Simulation summary

| Crystal | Symmetry | Case | Theory | Remark | Result |
|---|---|---|---|---|---|
| Ga2AlPSb2 | P3m1 | - | TPSSh | - | calculated band-gap energy 0.81 eV |
| Ir2Ni | P-3m1 | - | LDA | - | volume 12.7 Å^3/atom |
| Sr2Cd4AlInSi2 | C2 | - | PBEsol | without LO-TO splitting | maximum zone-center phonon frequency (no LO-TO splitting) 319 cm⁻¹ |
| CaCu2SiSe4 | I-42m | - | optB88-vdW | - | calculated smallest valence-to-conduction band gap at the same k-point 1.242 eV |
| Nb2MoCo | P4/mmm | - | r2SCAN | - | softest optical mode frequency at q = 0 (negative if unstable) 121.0 cm⁻¹ |
| Mo2Co3Cu | P-6m2 | - | r2SCAN-L | doubtful: it includes the strain energy of another functional's geometry | formation enthalpy 0.25 eV per atom |
| Ba2Pd3 | Immm | on the lattice of Sr2Pd3 | PBEsol+SOC | - | electronic density of states near the Fermi level (within about 0.2 eV) 0.291 states/eV per atom |
| InSn | Pm-3m | - | r2SCAN | - | lattice parameter a 3.778 Å; crystal density 7.190 g cm⁻³; average nearest-neighbor distance 3.272 Å |
| RbAgH2I4 | I222 | - | r2SCAN+D4 | - | calculated band-gap energy 3.46 eV |
| IrGe | P4/nmm | - | r2SCAN | - | electronic density of states near the Fermi level (within about 0.2 eV) 0.674 states/eV per atom; mean Fermi speed 4.802 10⁵ m/s; orientationally averaged unscreened plasma frequency 5.839 eV; Drude ħω_p (ab-plane component) 6.472 eV; intraband plasma frequency ωp (E ∥ c) 4.302 eV; product of resistivity and electron mean free path, averaged over directions 8.301 10⁻¹⁶ Ω m² |
| ZrNbP2 | R3m | - | MACE-MPA-0 (machine-learned potential) | without LO-TO splitting | maximum zone-center phonon frequency (no LO-TO splitting) 306 cm⁻¹ |
| Al2Se2S | Cm | - | rVV10 | - | softest optical mode frequency at q = 0 (negative if unstable) 53.25 cm⁻¹ |
| Mn2Co3Tl | Cmmm | - | PBEsol+DMFT | - | largest persistent d-electron local moment in the paramagnet 3.587 Bohr magnetons; largest unscreened (instantaneous) d-shell local moment 3.738 Bohr magnetons |
| Na2Ni3 | C2/m | - | HISS | - | electronic density of states near the Fermi level (within about 0.4 eV) 0.254 states/eV per atom; DOS spin polarization near EF -7.14 %; maximum local spin moment 0.945 Bohr magnetons |
| Rb2H2SSe | Pm | - | PBEsol | without LO-TO splitting | maximum zone-center phonon frequency (no LO-TO splitting) 2559 cm⁻¹ |
| NaAcPb2Se2S2 | Imm2 | - | PBEsol | - | CBM effective mass 0.15 m_0 |
| WRu5Al4 | P4/mmm | - | r2SCAN | - | electronic density of states near the Fermi level (within about 0.2 eV) 0.705 states/eV per atom |
| Ca2LaP2 | R-3m | - | r2SCAN+rVV10 | - | formation enthalpy -1.32 eV per atom |
| CaAu2Si2 | I4/mmm | - | PBEsol | - | electronic density of states near the Fermi level (within about 0.2 eV) 0.276 states/eV per atom |
| SbAlF6 | R-3 | - | HSE06 | - | calculated band-gap energy 6.02 eV |
| SrPdRuGe2 | I-4m2 | - | AM05 | - | volume 18.8 Å^3/atom |
| CdMg3SeTe3 | R3m | at a pressure of 2 GPa | SCAN+rVV10 | - | volume 30.5 Å^3/atom |
| Cd3Se2Te | C2 | on the lattice of Hg3Se2Te | PBEsol+SOC | - | calculated band-gap energy 0.00 eV |
| LaSb2O4I | P4/mmm | - | PBEsol | - | formation enthalpy -1.95 eV per atom |
| GaAl5PAs5 | P3m1 | (0001) biaxial strain, ε = +2.4% | SCAN | - | calculated smallest valence-to-conduction band gap at the same k-point 1.325 eV |
| Ru2Cu2Co | Immm | - | PBEsol | without LO-TO splitting | maximum zone-center phonon frequency (no LO-TO splitting) 253 cm⁻¹ |
| TaNbVN3 | P3 | - | r2SCAN | - | formation enthalpy -1.24 eV per atom |
| Nb3W2 | I4/mmm | - | PBEsol | - | elastic tensor component C33 365.2 GPa; elastic tensor component C44 55.77 GPa; isotropic Poisson ratio (VRH) 0.361; vL (polycrystal) 5.044 km s⁻¹; S-wave velocity of the polycrystalline material 2.350 km s⁻¹; Debye temperature from elastic constants 308.4 K |
| TiB | I41/amd | - | rSCAN | - | electronic density of states near the Fermi level (within about 0.2 eV) 0.490 states/eV per atom |
| K2P2SO5 | Imm2 | - | PBEsol | without LO-TO splitting | maximum zone-center phonon frequency (no LO-TO splitting) 1233 cm⁻¹ |
| InAl3Sb4 | I-42m | (100) biaxial strain, ε = -2% | PBEsol | - | calculated band-gap energy 0.91 eV |
| Ag2HfZn3 | P4/mmm | - | LDA | - | electronic density of states near the Fermi level (within about 0.2 eV) 0.384 states/eV per atom |